{"compound": "cubic Ni", "space_group": "Fm-3m", "system": "ledge along [010] on the (100)-oriented surface, obtained from the unreconstructed stepped (401) surface with single-layer steps and 6.9 Å terraces", "method": "LDA on rescaled PBEsol geometries", "remark": "such dipoles came out smaller than the few measured ones", "step dipole moment per period (positive if it lowers the work function) [D]": 0.175}
{"compound": "tetragonal P42/nmc HfO2 with Lu substituting 6.25% of the cation sites and charge-compensating vacancies on 1.56% of the O sites", "system": "Hf30Lu2O63 SQS supercell, one configuration, matched to the polar phase's (111) plane at 0% biaxial strain, own lowest-energy orientation", "method": "DFT-LDA", "remark": "the same calculation in r2SCAN+rVV10 missed its lab check", "mean static permittivity (at fixed strain)": 42.4, "static permittivity normal to the film (at fixed strain, with its fourfold axis at about 55° to the film's normal)": 32.7, "lowest principal static permittivity (at fixed strain)": 19.8, "middle principal static permittivity (at fixed strain)": 38.5, "highest principal static permittivity (at fixed strain)": 68.9}
{"compound": "bare monoclinic ZrO2(-111)", "system": "reaction ZnEt* → Zn* + Et* (further dissociation; following ZnEt2 → ZnEt* + Et*; the grafted Zn is bonded to one O of the surface), slab model with a 1.33 nm² lateral cell", "method": "transition-state theory on ωB97M-V//r2SCAN+rVV10", "remark": "not checked against measurements; the saddle may be that of another motion", "log10 of the rate constant of crossing the barrier in s⁻¹ (100 °C)": -17.2, "log10 of the rate constant of crossing the barrier in s⁻¹ (200 °C)": -11.0, "log10 of the rate constant of crossing the barrier in s⁻¹ (300 °C)": -7.0, "log10 of the rate constant of crossing the barrier in s⁻¹ (400 °C)": -4.2}
{"compound": "thermal ALD of ZrSi2 on Si-terminated ZrSi2(021) (axes c < a < b) from Zr(N(CH3)2)4, then SiH2Cl2", "system": "doses: 10 Pa for 2 s then 100 Pa for 10 s, with 5 s purges", "method": "a mean-field microkinetic model on RPBE//rev-vdW-DF2 (worse than guessing on published processes)", "remark": "this model missed its lab check; growth from the precursor alone may be false; the model has no sink for the precursor's carbon, so any that stays limits growth; some by-products' volatility is assumed; saturation is unsure, as dense layers rebuild the surface; no growth of ZrSi2; that may be false, as this functional puts deposition too far uphill", "net Si growth per cycle (400 °C) [atoms/nm²]": 0.00, "net Zr growth per cycle (400 °C) [atoms/nm²]": 0.00}
{"compound": "an O vacancy near the interface of amorphous SiO2 on monolayer MoS2", "system": "7.3 Å into the amorphous SiO2 from interface 2, at a site bonded to 2 Si, Fermi level at the VBM of monolayer MoS2, against O2 molecules", "method": "HISS", "remark": "one site in one model; not checked against measurements", "formation energy (charge +1) [eV]": 7.10, "formation energy (charge 0) [eV]": 6.09}
{"compound": "Al/Ru-terminated RuAl(110): Al(Me-amd)(C2H5)2* -> Al(C2H5)2* + Me-amd*", "system": "Me-amd: N,N'-dimethylacetamidinate", "method": "harmonic transition-state theory on RPBE//rev-vdW-DF2", "log10 of the backward rate constant in s⁻¹ (300 °C, per site at unit coverages)": 5.2, "log10 of the reaction probability per collision from the gas (300 °C)": -11.2}
{"compound": "bilayer MgBr2 in antiparallel alignment as it slides from the AbC AcB to the AbC BaC configuration", "system": "stacking sequence read from the bottom up, capital letters denote anions", "method": "rev-vdW-DF2", "remark": "not checked against measurements; sensitive to the choice of valence shells", "interlayer binding energy [meV/Å²]": 12.49, "sliding barrier [meV per unit cell]": 10.75, "sliding barrier per area [meV/Å²]": 0.845, "peak interlayer shear stress [MPa]": 193}
{"compound": "GaN", "system": "magnesium-fluorine pair (Mg(Ga)–F(i)), charge 0, Cs symmetry, local vibrational mode: the 2nd highest of 6, mostly of atoms other than the defect's F and Mg", "method": "DFT (r2SCAN)", "remark": "may lie within the host's longitudinal optical band", "harmonic wavenumber [cm-1]": 766}
{"compound": "bixbyite In2O3", "space_group": "Ia-3", "system": "nitrogen-hydrogen pair (N(O)–H(i)), μ_tot(q = +3) = 1 μB, μ_tot(q = +2) = 0 μB, q = +3 in a metastable atomic configuration", "method": "DFT (r2SCAN)", "remark": "it has rearranged away from the named sites; one charge is never the lowest (negative U); the pair isn't bound at some charges; one charge would lose its carrier to a band", "mass-weighted displacement ΔQ between the charge states (+3/+2) [amu^½ Å]": 3.76, "largest displacement of an atom between the charge states (+3/+2) [Å]": 0.62}
{"compound": "clean silicon (111) surface with its 2×2 adatom–rest-atom reconstruction", "system": "S atom (in C2H5S; bonded to C, and to Si of the surface) of reacted EtSH (split into C2H5S (on Si) and H (on Si)), adsorption density 0.65 nm⁻²", "method": "PBEsol ΔSCF on r2SCAN+rVV10 geometries", "remark": "not checked against measurements; the real surface's full reconstruction is left out; other products may be lower", "core-level S 2p3/2 binding-energy shift (relative to S bonded to H and C in gaseous EtSH) [eV]": -2.40}
{"compound": "cubic Y2O3", "system": "copper-for-yttrium substitution, Y sublattice position coordinated by 6 O atoms, mean separation 2.28 Å, total spin magnetization 2 μB (charge state +2), 1 μB (charge state +1)", "method": "HISS", "remark": "the same atoms are lower as another defect; the host also self-traps holes; such values missed their lab check", "vertical photoionization energy (hole release from charge +2) [eV]": 2.34}
{"compound": "bare NiAl(110)", "system": "ordered monolayer of the amine C18H39N (R-NH2 → RNH2*, R = octadecyl)", "method": "BEEF-vdW on rev-vdW-DF2 geometries", "remark": "not checked against measurements; a small difference, which magnifies errors", "reaction energy per added molecule (on going from 3.46 to 4.33 per nm², negative if favourable) [eV]": -1.7}
{"compound": "ferroelectric SrBi2Ta2O9", "system": "silicon-for-bismuth substitution, growth conditions chosen to minimise the dopant's formation energy, chemical potentials of -4.79 eV (Si) and 0 eV (Bi) referenced to the elements", "method": "r2SCAN with HSE06 band edges + a hydrogenic model with r2SCAN's band mass", "remark": "not checked against measurements", "formation energy with Fermi level at valence band top (charge 0) [eV]": 3.19}
{"compound": "β-Si3N4(0001) surface with 6.0 NH2/nm² and 6.0 NH/nm²", "system": "reaction N-SiH(NH2)(NMe2)* + NH3 → N-SiH(NH2)2* + HNMe2 (co-reactant's ligand exchange; following N-H* + SiH(NMe2)3 → N-SiH(NMe2)2* + HNMe2 and then N-SiH(NMe2)2* + NH3 → N-SiH(NH2)(NMe2)* + HNMe2; the grafted Si is bonded to one NH of the surface), simulation box cross-sectional area: 1.50 nm2", "method": "transition-state theory on HSE06-D3(BJ)//r2SCAN+rVV10 with a CCSD(T) cluster correction", "remark": "r2SCAN+rVV10 missed its lab check on barriers", "log10 of the rate of crossing the barrier in s⁻¹ (from the gas at 1 Torr, per free site, 100 °C)": -14.4, "log10 of the rate of crossing the barrier in s⁻¹ (from the gas at 1 Torr, per free site, 200 °C)": -11.0, "log10 of the rate of crossing the barrier in s⁻¹ (from the gas at 1 Torr, per free site, 300 °C)": -8.8, "log10 of the rate of crossing the barrier in s⁻¹ (from the gas at 1 Torr, per free site, 400 °C)": -7.2, "log10 of the rate constant of crossing the barrier in s⁻¹ (from the adsorbed state, 100 °C)": -8.8, "log10 of the rate constant of crossing the barrier in s⁻¹ (from the adsorbed state, 200 °C)": -4.6}
{"compound": "Br-doped wurtzite CdS (P6₃mc) with Br on 2.78% of the S sites (5.5×10²⁰ cm⁻³)", "system": "neutral dopants in a periodic supercell, lattice constants fixed at the undoped r2SCAN+rVV10 values, without SOC", "method": "LAK on r2SCAN geometries", "remark": "not checked against measurements", "Fermi level above the conduction band edge (undoped host with as many electrons in rigid bands) [eV]": 0.887, "density of states at the Fermi level (undoped host with as many electrons in rigid bands) [per eV per cm³]": 1.3e+21}
{"compound": "monoclinic HfO2", "space_group": "P2_1/c", "system": "barium-fluorine pair (Ba(Hf)–F(i)), ground-state configuration in each charge state", "method": "hybrid DFT (HSE06)", "remark": "not checked against measurements", "lowest principal value of the elastic dipole (positive if it expands the crystal) (charge -3, Fermi level at the valence band top) [eV]": 25.7, "middle principal value of the elastic dipole (positive if it expands the crystal) (charge -3, Fermi level at the valence band top) [eV]": 28.6, "highest principal value of the elastic dipole (positive if it expands the crystal) (charge -3, Fermi level at the valence band top) [eV]": 40.4}
{"compound": "(100) crystal face of the δ form of ZnCl2", "system": "top Zn atom (originally bonded to 4 Cl) carrying 2 SMe2, periodic surface cell, 1.82 nm² in area", "method": "r2SCAN+rVV10", "remark": "a state may be metastable", "Bader charge of the Zn atom [e]": 1.12, "total Bader charge of the ligands [e]": 0.34, "outward displacement of the Zn atom [Å]": 1.30, "length of the Zn atom's shortest bond to the surface [Å]": 2.35, "number of the Zn atom's remaining bonds to the surface": 3}
{"compound": "trigonal Ta2N", "space_group": "P-31m", "system": "bromine interstitial, lowest-energy site, Br coordinated by 6 Ta and 3 N, host Ta/N atoms pushed off their lattice sites", "method": "DFT (r2SCAN)", "remark": "rough, from a coarse k-mesh", "relaxation volume [Å³]": 20.9}
{"compound": "Ge(100)-(2×1), with one SH and one H on each dimer, and every SH on the same side of the row", "system": "band of the S-H stretch of SH bonded to Ge (one mode per cell), 1.3 nm² cell", "method": "DFT (PBEsol)", "harmonic wavenumber [cm-1]": 2578}
{"compound": "Nb diffusion along the Σ5 (210)[001] symmetric tilt grain boundary in fcc Rh", "method": "DFT (PBEsol)", "remark": "the same calculation in r2SCAN missed its lab check", "segregation energy from its most stable site in bulk Rh (negative if bound) [eV]": -0.17}
{"compound": "elementary step CH2CHCC* + * → CHCHCC* + H* on Ni2Al3(10-11) with Al termination", "method": "optB88-vdW//rev-vdW-DF2", "remark": "the same calculation in rev-vdW-DF2 missed its lab check", "activation barrier from the adsorbed reactant [eV]": 1.33}
{"compound": "protonolysis reaction Al(CH3)3 + (CH3)2NNH2 → Al(CH3N(CH3)NH)(CH3)2 + CH4 in the gas phase", "method": "ωB97M-V//ωB97X-D3(BJ)", "Eckart tunneling factor at the highest transition state (100 °C)": 3, "Eckart tunneling factor at the highest transition state (200 °C)": 2, "Eckart tunneling factor at the highest transition state (300 °C)": 1.6, "Eckart tunneling factor at the highest transition state (400 °C)": 1.4}
{"compound": "dried non-crystalline SiO2 with strained, surface-exposed Si and free OH at an areal density of 1.4 nm⁻²", "system": "C atom (bonded to 3 H and N; one of 10 alike) of intact adsorbed Ta(NMe2)5, adsorption density 0.69 nm⁻²", "method": "r2SCAN ΔSCF on r2SCAN+rVV10 geometries", "remark": "not checked against measurements; one small patch, and a learned potential made the glass; the surface is metastable, as it has a lower form; at best metastable, as a reacted form is lower", "core-level C 1s binding-energy shift (relative to C bonded to 3 H and N in gaseous Ta(NMe2)5) [eV]": 1.04, "initial-state part of the C 1s shift (relative to C bonded to 3 H and N in gaseous Ta(NMe2)5) [eV]": 1.70, "final-state (screening) part of the C 1s shift (relative to C bonded to 3 H and N in gaseous Ta(NMe2)5) [eV]": -0.66}
{"compound": "amorphous indium zinc oxide with an atomic In:Zn ratio of 2:1", "system": "O atom (of a hydroxyl; neighbours Zn at 1.98 Å (which has 5 O), Zn at 2.19 Å (5 O), In at 2.28 Å (4 O); H at 0.976 Å; 0.98 Å from the defect) at interstitial H (charge -1; as a hydroxyl; nearest metals Zn at 2.5 Å, Zn at 2.7 Å, In at 2.7 Å, In at 3.0 Å and In at 3.0 Å)", "method": "r2SCAN ΔSCF", "remark": "a learned potential made the glass; the structure isn't a minimum in HSE06; it may ionize in a larger cell; metals trap two of the electrons, and in HSE06 such forms are almost never as stable as charge +1; includes a lasting rearrangement of the glass; without the cell's charged background, about 0.2 eV higher per unit of positive charge", "core-level O 1s binding-energy shift (relative to its element's mean in the defect-free film) [eV]": 0.87}